B3LYP-D4/C-PCM gives the second intermediate state on the reaction path for Si–Ge bond rupture by HF in water-solvated Si(GeH3)(OH)2-GeH3 (cluster model for SiGe) (2 further explicit waters, etchant at 1 mol/L, associative path; at this point: with the bond broken and a new group on the center) a Si–Ge(leaving group) distance of 4.236 angstrom, a new Si–F bond length of 1.624 angstrom and an angle between the newly bound group and the leaving group at the reaction center of 87 deg.